## ZrCo2P2 (I4/mmm)
DFT-LDA results
density of states N(E) averaged over approximately E_F ± 0.2 eV: 0.475 states/eV per atom
degree of spin polarisation around E_F: -8.59 %
largest atomic spin magnetic moment: 0.509 μ_B

## WHfNbO6 (P1)
HSE06 hybrid DFT results
remark: doubtful
density of states N(E) averaged over approximately E_F ± 0.2 eV: 0.158 states/eV per atom

## BaScCu2Ge2 (P-3m1), on the lattice of BaYCu2Ge2
OFR2 results
density of states N(E) averaged over approximately E_F ± 0.2 eV: 0.431 states/eV per atom

## IrGe2 (P6/mmm)
HISS+SOC results
density of states N(E) averaged over approximately E_F ± 0.2 eV: 0.542 states/eV per atom
total energy with respect to the Fm-3m structure: 982.3 meV/atom

## V2WMoSi4 (Pmm2)
TPSS results
density of states N(E) averaged over approximately E_F ± 0.2 eV: 0.679 states/eV per atom

## Pd2In3 (P-3m1), -2% uniaxial strain along [11-20]
revTPSS results
density of states N(E) averaged over approximately E_F ± 0.2 eV: 0.294 states/eV per atom

## SrCuIn (C2/m), on the lattice of SrAgIn
vdW-DF-cx results
density of states N(E) averaged over approximately E_F ± 0.2 eV: 0.567 states/eV per atom

## La2CdCu (Amm2)
DFT (PBEsol) results
density of states N(E) averaged over approximately E_F ± 0.2 eV: 1.121 states/eV per atom
mean carrier speed at the Fermi energy: 2.451 10⁵ m/s
direction-averaged ω_p: 3.284 eV
directionally averaged resistivity–mean free path product: 15.25 10⁻¹⁶ Ω m²